crystal & space group & system & functional & remark & magnetic moment [μB per atom] \\
\hline
CaFe2Si2 & I4/mmm & -3% uniaxial strain along [001] & DFT (r2SCAN) & - & 0.81 \\
Y$_2$MnCo$_3$ & R-3m & - & N12 & - & 0.46 \\
Mn$_4$Ir$_3$PtSn$_4$ & P-43m & spins tetrahedral & DFT-PBEsol & - & 0.00 \\
VOCl & - & 2D form, +1.2% biaxial strain in its plane & WC & - & 0.67 \\
layered LiNiO$_2$ & - & at 2 GPa & DFT (r2SCAN) & - & 0.25 \\
Fe$_3$Pt$_2$Ni & P3m1 & - & DFT (r2SCAN) & - & 1.75 \\
CrCo$_2$Ge Heusler alloy & - & -3% biaxial strain in the (110) plane & MS2 & - & 1.00 \\
FeGe$_2$ & I4/mcm & +3% shear strain between [110] and [001] & BEEF-vdW & - & 0.38 \\
MnFe$_5$Ga$_4$ & P4/mmm & - & PBEsol+SOC & - & 0.44 \\
TiMnFePt & Pmmm & - & MVS & doubtful & 1.22 \\
Ba$_4$TiRuO$_8$ & Cmmm & -1.5% uniaxial strain along [010], other dimensions held & hybrid DFT (HSE06) & - & 0.14 \\
Ni2Mo3O8 & P63mc & -1% uniaxial strain along [0001] & SOGGA & doubtful: a label or description may not fit the structure that was computed & 0.30 \\
Eu2CN2O2 & P-3m1 & - & TM & - & 1.71 \\
WCo$_5$PtAl & Amm2 & - & SOGGA & - & 0.41 \\
Cr2TiNbN4 & P2/m & spins 120° spiral & DFT (LDA) & - & 0.00 \\
W$_2$CrTe$_4$Se$_2$ & P3m1 & spins alternating (10-10) planes & hybrid DFT (HSE06) & - & 0.00 \\